the reactant complex of the gas-phase addition Nb((CH3)3CN)(N(CH3)2)3 + BH3 → NbH(BH2NC(CH3)3)(N(CH3)2)3, singlet | ωB97X-D3(BJ) | Mayer bond order for the additional inter-reactant N-B bond 0.87 | Hirshfeld fragment charge (first reactant) 0.26 e